Ir(O2CH) → Ir + O2CH (gas phase) by ωB97M-V//ωB97X-D3(BJ) (remark: not checked against measurements; a ground state's spin is unsure) -> BDE(0 K) 3.31 eV
gas-phase dissociation RhMe → Rh + CH3 by B2GP-PLYP-D3(BJ)//ωB97X-D3(BJ) (remark: not checked against measurements; a ground state's spin is unsure; an atom's spin-orbit lowering may be too small) -> BDE(0 K) 2.32 eV
the gas-phase dissociation GeF3(NH2) → GeF2(NH2) + F by ωB97M-V//ωB97X-D3(BJ) (remark: not checked against measurements) -> BDE(0 K) 5.31 eV
gas-phase dissociation SiEtF3 → SiEtF2 + F by ωB97M-V//ωB97X-D3(BJ) (remark: not checked against measurements) -> BDE(0 K) 7.05 eV
gas-phase dissociation FeCpEt(CO) → FeCpEt + CO by B2GP-PLYP-D3(BJ)//ωB97X-D3(BJ) (remark: not checked against measurements; a ground state's spin is unsure) -> BDE(0 K) 1.53 eV
the gas-phase dissociation GeH(CF3) → GeH + CF3 by r2SCAN-D4//ωB97X-D3(BJ) (remark: not checked against measurements) -> BDE(0 K) 2.50 eV
the gas-phase dissociation BaH2 → BaH + H by ωB97M-V//ωB97X-D3(BJ) (remark: not checked against measurements) -> BDE(0 K) 2.55 eV
gas-phase IrO2H2 fragmenting into IrO2H and atomic hydrogen by r2SCAN-D4//ωB97X-D3(BJ) (remark: not checked against measurements) -> BDE(0 K) 2.03 eV
gas-phase GeOI fragmenting into GeI and atomic oxygen by CCSD(T)//ωB97X-D3(BJ) (remark: not checked against measurements) -> BDE(0 K) 4.21 eV
gas-phase dissociation HfCl4(PMe3) → HfCl3(PMe3) + Cl by B2GP-PLYP-D3(BJ)//ωB97X-D3(BJ) (remark: not checked against measurements) -> BDE(0 K) 5.15 eV
the gas-phase dissociation C2H3Cl → CH2CCl + H, parent molecule: chloroethylene by ωB97M-V//ωB97X-D3(BJ) (remark: not checked against measurements) -> BDE(0 K) 4.64 eV
TiF(NH3) → TiF + NH3 (gas phase) by B2GP-PLYP-D3(BJ)//ωB97X-D3(BJ) (remark: not checked against measurements; a ground state's spin is unsure) -> BDE(0 K) 0.94 eV
the gas-phase dissociation Ru(OH)4 → Ru(OH)3 + OH by ωB97M-V//ωB97X-D3(BJ) (remark: not checked against measurements) -> BDE(0 K) 2.80 eV
gas-phase CFClBr2 fragmenting into CFClBr and atomic bromine by CCSD(T)//ωB97X-D3(BJ) (remark: not checked against measurements) -> BDE(0 K) 2.51 eV
gas-phase dissociation Zr(tBu)Cl3 → ZrCl3 + tBu by B2GP-PLYP-D3(BJ)//ωB97X-D3(BJ) (remark: not checked against measurements) -> BDE(0 K) 2.75 eV
V(OH)2 → V(OH) + OH (gas phase) by B2GP-PLYP-D3(BJ)//ωB97X-D3(BJ) (remark: not checked against measurements) -> BDE(0 K) 5.27 eV
CH3CHF2 → CHF2 + CH3 (gas phase), parent molecule: 1,1-difluoroethane by B2GP-PLYP-D3(BJ)//ωB97X-D3(BJ) (remark: not checked against measurements) -> BDE(0 K) 4.00 eV
gas-phase dissociation Zr(OMe)4(OH2) → Zr(OMe)3(OH2) + OCH3 by r2SCAN-D4//ωB97X-D3(BJ) (remark: not checked against measurements) -> BDE(0 K) 4.63 eV
gas-phase RuF(OH) fragmenting into Ru(OH) and atomic fluorine by CCSD(T)//ωB97X-D3(BJ) (remark: not checked against measurements) -> BDE(0 K) 5.27 eV
gas-phase dissociation Rh(MeCp)(cod) → Rh(cod) + MeCp, cod: 1,5-cyclooctadiene by r2SCAN-D4//ωB97X-D3(BJ) (remark: not checked against measurements) -> BDE(0 K) 3.84 eV
ReO(OH) → ReO + OH (gas phase) by ωB97M-V//ωB97X-D3(BJ) (remark: not checked against measurements; a ground state's spin is unsure; lacks the spin-orbit correction) -> BDE(0 K) 5.06 eV
gas-phase dissociation GaH2(NMe2) → GaH(NMe2) + H by ωB97M-V//ωB97X-D3(BJ) (remark: not checked against measurements) -> BDE(0 K) 3.49 eV
RuO2(OH)2 → RuO2(OH) + OH (gas phase) by r2SCAN-D4//ωB97X-D3(BJ) (remark: not checked against measurements) -> BDE(0 K) 3.01 eV
gas-phase dissociation RuMe(CO) → RuMe + CO by CCSD(T)//ωB97X-D3(BJ) (remark: not checked against measurements; some of this molecule's thresholds have a large triples correction) -> BDE(0 K) 2.07 eV